perovskite SrTiO$_{3}$:Ca,Hf (4 Ca_Sr + 4 Hf_Ti per 8 f.u.), one quasi-random cell, stress-free; DFT-LDA (remark: not checked against measurements; the perovskite cell's tilts and polarity may come from its cation order); ΔE vs. 0.5 SrTiO$_{3}$ (perovskite) + 0.5 CaHfO$_{3}$ (perovskite): 150.0 meV per formula unit